Calculated properties

| compound | symmetry | case | theory | remark | calculated E_gap [eV] | observed |
|---|---|---|---|---|---|---|
| gamma-MoC | P-6m2 | +1.8% shear strain between [0001] and [11-20] | TM | - | 0.00 | unstrained MoC (phase not stated): band gap 0 eV (a metal, no gap) |
| C34H44 | P-1, #2 | - | HISS | - | 2.33 | - |
| GaAlN2 | P3m1, #156 | ε = +2.4% along [11-20], all other strain components zero | SCAN0 | - | 4.54 | - |
| La3In3Se2S4 | P1 | - | PBE0 | - | 2.23 | - |
| Ti3N4 | Pnma, #62 | at the lattice parameters of Zr3N4 | HSE06 | doubtful: a control may not isolate what it is meant to, or may not be quite as described | 1.95 | unstrained Ti3N4 (phase not stated): optical gap 0.93 eV |
| Mn6Te5S | R3 | +1.6% uniaxial strain along [11-20] | r2SCAN | - | 0.85 | - |
| FeLaO3 | R-3c, #167 | ↑↓↑↓ spin order | PBEsol+U | - | 2.25 | - |
| VMnAl2 | P4/mmm | +1.5% biaxial strain in the (001) plane | HISS | - | 0.00 | - |
| Ti2Hf4SiGe3 | Amm2, #38 | under uniaxial strain of -2.4% in the [100] direction | HSE06 | - | 0.00 | - |
| Ga6Te2Se3S | P3m1, #156 | - | B1WC | - | 1.20 | - |
| Li2NaCs2Br5 | P1, #1 | - | HSE12 | - | 5.79 | - |
| Zn2Ag3CuSi2S8 | P1, #1 | ε = +2% along [010], all other strain components zero | PBEsol | - | 1.17 | - |